First-principles data

When Mg4HfN4 in I-4, tetragonal is calculated with HSE06, the calculated E_g is 2.1 eV.
We ran r²SCAN+rVV10 on RbPrZnS3 in Pnma (remark: 4f levels left out) and found that its calculated E_g is 1.6 eV.
We ran r²SCANh on MgGa(CN2)2F in P-1 and found that its calculated E_g is 4.0 eV.
When Ca7Si16O39 in R3, rhombohedral is calculated with an optimally tuned hybrid, the calculated E_g is 6.2 eV.
We ran r²SCAN on ScZr3C3O in P4/mmm and found that its calculated E_g is 0.0 eV.
When Ba2InTaS6 in P21/c, monoclinic is calculated with r²SCAN, the calculated E_g is 1.2 eV.
We ran r²SCAN+rVV10 on Be5Te4S in P21 and found that its calculated E_g is 2.7 eV.
We ran HSE06 on NaBiTe2 in Fd-3m, cubic and found that its calculated E_g is 1.8 eV.
When Fe7Ga5Al19 in R3, rhombohedral is calculated with DD-r²SCANH with spin-orbit coupling, the calculated E_g is 0.4 eV.
When Ca2AsI in R-3m, rhombohedral is calculated with HSE06, the calculated E_g is 2.2 eV.
When RbNaMgBr3Cl in Pmc21, orthorhombic is calculated with DD-r²SCANH with spin-orbit coupling, the calculated E_g is 6.8 eV.
When Be3CrN4 in P-43m, cubic is calculated with HSE06, the calculated E_g is 2.9 eV.